(001)-oriented Au$_{5}$Ag$_{6}$Cu surface (No. 71), 12.0 Å film by r2SCAN → surface energy 1.00 J/m2